Simulation summary

crystal, space group, system, theory, remark, result
F12 K4 Mn1 Pt1, "R-3m, #166", -, PET-OMat-S (machine-learned potential), without LO-TO splitting, highest phonon wavenumber at q = 0 (without LO–TO splitting) 632 cm^-1
BaSrZr2O6, P4/mmm, P4/mmm order with 33% unlike pairs, rigid-ion Morse (force field), -, average volume per atom 14.6 Å^3/atom
Cu3 Ir1, "Pmm2, #25", -, PBEsol, -, θ_D from elastic constants 305.7 K
Hf1 N2 W1, "P-6m2, #187", -, PBE, -, average volume per atom 11.1 Å^3/atom
pre-perovskite PTO, -, "biaxially strained by -2.25% in the (110) plane, cell otherwise fixed", PBE, -, mean nearest-neighbour (NN) spacing 1.920 Å; minimum first-shell distance around Ti 1.771 Å; distance from titanium to the furthest atom in its first coordination sphere 1.930 Å
Sc2C, P-3m1, -, r²SCAN, -, DOS near E_F (about ±0.2 eV) 0.753 states/eV per atom; mean magnitude of the group velocity on the Fermi surface 2.239 10⁵ m/s
Ge1 Hf3 O8, "C2, #5", under +2.25% shear between [001] and [010], HSE06, -, calculated electronic band gap 6.00 eV
Bi1 Sb3 Se2 Te4, "R3m, #160", "biaxially strained by -4.5% in the (0001) plane, cell otherwise fixed", LDA, -, E_strained − E_unstrained 47.88 meV atom⁻¹; half-trace of the in-plane stress tensor (compression negative) -6.222 GPa